Calculated properties

Crystal & Space group & System & Method & Result & experiment \\
\hline
Ni$_{3}$Fe & No. 123 & with +2.4% equibiaxial strain applied parallel to (001) & DFT-LDA & density of states within about 0.4 eV of the Fermi energy 0.829 states/eV per atom; spin polarization P close to the Fermi level -59.85 %; largest on-site spin moment 3.012 μ_B & unstrained Ni3Fe (Cu3Au type (L1_2), Pm-3m): ordered moment = 2.97 μB (for Fe, 298 K, neutron diffraction and magnetization) \\
MoTaTe$_{4}$ & No. 187 & - & rev-vdW-DF2 & density of states within about 0.4 eV of the Fermi energy 0.444 states/eV per atom & - \\